With DFT-LDA, we obtain for ordered Cd0.4Zn0.6S0.4Se0.6 [No. 44] (-0.75% uniaxial strain along [010]) a mean atomic volume of 22.6 A^3/atom.